First-principles data

ordered Hf0.5Zr0.5O2 (P21), Ti at the Zr position (Ti_Zr), ordered alloy by HSE => distance from the Ti atom to its nearest neighbour, O (charge -2) 2.15 Å, displacement of the Ti atom from the lattice site (charge -2) 0.07 Å
indium gallium zinc oxide (ZnInGaO4) (R3m), Ti at the Ga position (Ti_Ga) by r²SCAN => distance from the Ti atom to its nearest neighbour, O (charge +1) 1.87 Å, displacement of the Ti atom from the lattice site (charge +1) 0.02 Å
HfO2 (P42/nmc), Ti on Hf's site by HSE (remark: this charge state isn't settled) => distance from the Ti atom to its nearest neighbour, O (charge +2) 1.84 Å, displacement of the Ti atom from the lattice site (charge +2) 0.39 Å, distance from the Ti atom to its nearest neighbour, O (charge 0) 1.87 Å, displacement of the Ti atom from the lattice site (charge 0) 0.00 Å, distance from the Ti atom to its nearest neighbour, O (charge -1) 2.01 Å, displacement of the Ti atom from the lattice site (charge -1) 0.01 Å
α-tellurium dioxide, Ti at the Te position (Ti_Te) by HSE (remark: this charge state isn't settled) => distance from the Ti atom to its nearest neighbour, O (charge +3) 1.67 Å, displacement of the Ti atom from the lattice site (charge +3) 0.94 Å, distance from the Ti atom to its nearest neighbour, O (charge 0) 1.74 Å, displacement of the Ti atom from the lattice site (charge 0) 0.28 Å, distance from the Ti atom to its nearest neighbour, O (charge -2) 1.78 Å, displacement of the Ti atom from the lattice site (charge -2) 0.42 Å
m-zirconium dioxide, Ti interstitial defect (Ti_i) by DD-RSH-CAM => distance from the Ti atom to its nearest neighbour, O (charge -2) 2.03 Å
ferroelectric LN (R3c), Ti interstitial defect (Ti_i) by r²SCAN (remark: the guest may have taken a host atom's site; this charge state isn't settled) => distance from the Ti atom to its nearest neighbour, O (charge +4) 1.89 Å
wurtzite beryllia, Ti at the Be position (Ti_Be) by r²SCAN (remark: this charge state isn't settled) => distance from the Ti atom to its nearest neighbour, O (charge -2) 2.00 Å, displacement of the Ti atom from the lattice site (charge -2) 0.22 Å
cassiterite (stannic oxide), Ti at the Sn position (Ti_Sn) by r²SCAN => distance from the Ti atom to its nearest neighbour, O (charge +1) 1.85 Å, displacement of the Ti atom from the lattice site (charge +1) 0.19 Å
zircon-type ZrSiO4, Ti at the Zr position (Ti_Zr) by HSE (remark: this charge state isn't settled) => distance from the Ti atom to its nearest neighbour, O (charge +2) 1.89 Å, displacement of the Ti atom from the lattice site (charge +2) 0.32 Å, distance from the Ti atom to its nearest neighbour, O (charge -1) 2.14 Å, displacement of the Ti atom from the lattice site (charge -1) 0.00 Å, distance from the Ti atom to its nearest neighbour, O (charge -2) 2.12 Å, displacement of the Ti atom from the lattice site (charge -2) 0.16 Å
α-aluminum oxide, Ti at the Al position (Ti_Al) by DD-RSH-CAM (remark: this charge state isn't settled) => distance from the Ti atom to its nearest neighbour, O (charge -3) 2.07 Å, displacement of the Ti atom from the lattice site (charge -3) 0.22 Å
argutite (germania), Ti at the Ge position (Ti_Ge) by DD-RSH-CAM => distance from the Ti atom to its nearest neighbour, O (charge +2) 1.80 Å, displacement of the Ti atom from the lattice site (charge +2) 0.32 Å, distance from the Ti atom to its nearest neighbour, O (charge +1) 1.80 Å, displacement of the Ti atom from the lattice site (charge +1) 0.19 Å, distance from the Ti atom to its nearest neighbour, O (charge 0) 1.92 Å, displacement of the Ti atom from the lattice site (charge 0) 0.00 Å
hexagonal lanthana (P-3m1), Ti interstitial defect (Ti_i) by DD-RSH-CAM => distance from the Ti atom to its nearest neighbour, O (charge +4) 1.76 Å, distance from the Ti atom to its nearest neighbour, O (charge +2) 2.23 Å, distance from the Ti atom to its nearest neighbour, O (charge +1) 2.29 Å, distance from the Ti atom to its nearest neighbour, O (charge 0) 2.26 Å, distance from the Ti atom to its nearest neighbour, O (charge -1) 2.23 Å, distance from the Ti atom to its nearest neighbour, O (charge -2) 2.11 Å